Computed values

Si at the bcc W Σ9 (221)[1-10] symmetric tilt GB, one solute atom per 0.90 nm² / r2SCAN (remark: not checked against measurements) / free-surface segregation energy from a substitutional site in bulk W (negative if bound) (solute at its most stable site on either fracture surface): -2.47 eV